DFT results

Task: estimate the GGA-PBEsol result for the Co₂NiSe₄(010) surface (C2/m, #12) (8.9 Å thin film).
Answer: density of states within about 0.2 eV of the Fermi energy 0.686 states/eV per atom

Task: estimate the HSE06 hybrid DFT result for chromium-site hafnium in Cr₂Ti (Fd3̄m, #227) (sublattice concentration 1/16).
Answer: density of states within about 0.4 eV of the Fermi energy 0.490 states/eV per atom

Task: estimate the r2SCAN meta-GGA result for Au substituting for Ag in Ba4Rh2Ag (I-42d) (1 in 4).
Answer: density of states within about 0.4 eV of the Fermi energy 0.487 states/eV per atom

Q: What does r2SCAN meta-GGA give for germanium-site gold in α-PbO2-type germanium dioxide (Pbcn, #60) (sublattice concentration 1/16)?
A: The net spin magnetisation per cell is 1 μB and the maximum local spin moment is 0.410 μB.

Task: estimate the HSE06 hybrid DFT result for AlLuH₆ (Fm3̄m, #225).
Answer: formation enthalpy -0.16 eV per atom

Q: What does HSE06 hybrid DFT give for the Zn₂AgY₃(101) surface (P4/mmm, #123) (6.7 Å thin film)?
A: The density of states within about 0.2 eV of the Fermi energy is 0.837 states/eV per atom.

Q: What does r2SCAN meta-GGA give for Ag2HgSiSe3Te (Cm)?
A: The calculated energy gap is 0.25 eV.

Task: estimate the r2SCAN meta-GGA result for the CoAuK₂O₄(010) surface (Amm2, #38) (8.8 Å thin film).
Answer: conduction band minimum below the vacuum level 2.54 eV

Task: estimate the TPSS result for CaPt3Al2 (P6/mmm) (remark: doubtful).
Answer: density of states within about 0.4 eV of the Fermi energy 0.262 states/eV per atom

Q: What does GGA-PBEsol give for the MoTaN(010) surface (Cm, #8) (4.4 Å thin film)?
A: The surface formation energy is 2.87 J m⁻².

Q: What does GGA-PBEsol give for Al₃RhSc₃Si₂ (P6̄2m, #189)?
A: The density of states within about 0.4 eV of the Fermi energy is 0.361 states/eV per atom.

Task: estimate the GGA-PBEsol result for the (010) surface of Zr2IrP (P21/m) (7.6 Å film).
Answer: surface formation energy 2.03 J m⁻²